Computed values

| Formula | Symmetry | Functional | Remark | Energy of mixing ΔE_mix (reference states: RuFe2Ni and IrFe2Ni, both in space group P4/mmm) [meV atom⁻¹] |
|---|---|---|---|---|
| orthorhombic Fe6IrNi3Ru2 | Cmmm, No. 65 | PBEsol | doubtful: the cell and its end members may not have kept one structure | -3.033 |
| Ir2RuFe6Ni3 | Cmmm | r²SCAN | doubtful: it includes the strain energy of another functional's geometry | 5.211 |